DFT results

* low-density a-InGaZnO₄ (ρ = 5.53 g/cm³), O atom (bonded to 4 Zn; to 5 Zn without the defect; 3.62 Å from the defect) at an O vacancy (charge +2; the missing O was bonded to 1 In, 2 Ga and 1 Zn; nearest metals In at 2.4 Å, Ga at 2.5 Å, Zn at 2.5 Å, Ga at 2.7 Å and Ga at 3.3 Å): r²SCAN (remark: not checked against measurements; a learned potential made the glass; without the cell's charged background, about 0.2 eV higher per unit of positive charge; with the core hole its sign may differ) initial-state O 1s binding-energy shift (relative to its element's mean in the defect-free film) 0.32 eV, initial-state O 1s binding-energy shift (relative to the same atom without the defect) -0.07 eV